## Na2ZnMn2O6 (C2/m)
r²SCAN+U results
energy above hull: 0.0 meV/atom
density: 4.39 g/cm³

## Mn4Pt15Ga (P4/mmm)
r2SCAN results
plasma frequency: 4.69 eV
rms Fermi velocity: 4.11 ×10⁵ m/s
resistivity times mean free path: 10.2 ×10⁻¹⁶ Ω m²
lowest plasma frequency: 4.24 eV
highest plasma frequency: 4.90 eV
resistivity times mean free path along best axis: 9.39 ×10⁻¹⁶ Ω m²

## Ca4TiN4 (P-1)
r2SCAN results
distance to the next valence band: 0.10 eV

## HgCd(SeCN)4 (I-4)
r2SCAN results
energy above hull: 392 meV/atom
cohesive energy: 4.13 eV/atom
density: 3.79 g/cm³
formation energy with spin-orbit coupling: 0.240 eV/atom

## Hf2ZrNi4Bi2Sb2 (I-42m)
r2SCAN results
quadrupole coupling size (Sb): 95.2 MHz
highest NQR line (Sb): 28.5 MHz

## Li2MnHf2Se6 (C2/m)
r2SCAN results
quadrupole coupling size (Mn): 14.9 MHz
highest NQR line (Mn): 4.44 MHz
field gradient Vzz (Hf): -3.17 ×10²¹ V/m²
field gradient's asymmetry (Hf): 0.52
quadrupole coupling size (Hf): 258 MHz
highest NQR line (Hf): 53.7 MHz

## Ra2LuSbO6 (Fm-3m)
r2SCAN results
distance to the next valence band: 0.00 eV

## Cu2PS3 (Imm2)
r2SCAN results
elastic constant (C11): 174 GPa
elastic constant (C12): 30.0 GPa
elastic constant (C13): 63.1 GPa
elastic constant (C22): 151 GPa
elastic constant (C23): 60.1 GPa
elastic constant (C33): 92.7 GPa

## Li3Pm2TmSe6 (C2/m)
r2SCAN results
formation energy: -1.94 eV/atom

## Ba5Au2N2 (C2/m)
r²SCAN+rVV10 results
nearest neighbours (Ba–N): 2.42 Å
nearest neighbours (Au–Au): 2.81 Å

## Sr4Cu2Au5 (P2/m)
r2SCAN results
reflectance (450 nm): 46 %
reflectance (550 nm): 49 %
reflectance (633 nm): 49 %
reflectance (650 nm): 49 %

## RbNa2SbCl6 (R3)
r²SCAN+rVV10 shifted to the HSE06 gap results
onset of direct absorption at 1 per μm: 4.55 eV
theoretical onset above band gap: 0.06 eV
onset of direct absorption at 10 per μm: 4.62 eV
direct absorption at 589 nm: 0.00 per μm
efficiency of an ideal solar cell 0.5 μm thick by direct absorption: 0.0 %

## CsRb3Ag2As2 (Pm)
r²SCAN+rVV10 results
distance to the next valence band: 0.31 eV

## Sr2Au6Si (Fm-3m)
r2SCAN results
reflectance (450 nm): 67 %
reflectance (550 nm): 59 %
reflectance (633 nm): 50 %
reflectance (650 nm): 47 %

## Zr2Rh5GaB2 (P4/mbm)
r2SCAN results
states at the Fermi level per eV per atom of its element (Zr 4d): 0.58
states at the Fermi level per eV per atom of its element (Rh 4d): 0.35
states at the Fermi level per eV per atom of its element (Ga 4s): 0.035
states at the Fermi level per eV per atom of its element (Ga 4p): 0.13
states at the Fermi level per eV per atom of its element (B 2p): 0.13

## C3H4N4 (P-1)
r²SCAN with spin–orbit coupling results
valence spin splitting: 0.00 meV
valence spin splitting coefficient α: 0.00 eV Å
conduction spin splitting: 0.00 meV
conduction spin splitting coefficient α: 0.00 eV Å

## Ti5In2Bi (I4/mmm)
r2SCAN results
states at the Fermi level per eV per atom of its element (Ti 3d): 0.90
states at the Fermi level per eV per atom of its element (In 5s): 0.009
states at the Fermi level per eV per atom of its element (In 5p): 0.12
states at the Fermi level per eV per atom of its element (Bi 6s): 0.004
states at the Fermi level per eV per atom of its element (Bi 6p): 0.077

## TlSnVF6 (P1)
r²SCAN+U results
electrons per atom (filled shells, Sn 5p): 0.8
band centre from the valence band top (filled shells, Sn 5p): -4.42 eV
electrons per atom (filled shells, V 3d): 2.9
band centre from the valence band top (filled shells, V 3d): -2.32 eV
electrons per atom (filled shells, F 2p): 5.6
band centre from the valence band top (filled shells, F 2p): -4.76 eV

## Sc6N2S (C2/m)
r2SCAN results
theoretical band gap: 0.00 eV

## Na3Th2PaTe6 (C2/m)
HSE06 results
theoretical band gap: 0.00 eV

## C6H9N3O2 (P212121)
r²SCAN+rVV10 results
nearest neighbours (H–N): 1.03 Å
nearest neighbours (C–H): 1.08 Å
nearest neighbours (C–O): 1.25 Å
nearest neighbours (C–N): 1.32 Å
nearest neighbours (C–C): 1.37 Å

## Ba4InIrO8 (Cmmm)
r²SCAN shifted to the HSE06 gap results
theoretical onset above band gap: 0.11 eV
onset of direct absorption at 10 per μm: 2.52 eV
direct absorption at 589 nm: 1.4 per μm
efficiency of an ideal solar cell 0.5 μm thick by direct absorption: 11.0 %

## C4H7BrINS2 (Cc)
r²SCAN+rVV10 results
mean Bader charge (C): 0.19 e
mean Bader charge (H): 0.08 e
mean Bader charge (N): -1.27 e
mean Bader charge (S): 0.15 e
mean Bader charge (I): 0.17 e
mean Bader charge (Br): -0.51 e

## Ca2AsBr (C2/c)
r²SCAN+rVV10 results
mean Bader charge (Ca): 1.46 e
mean Bader charge (As): -2.03 e
mean Bader charge (Br): -0.89 e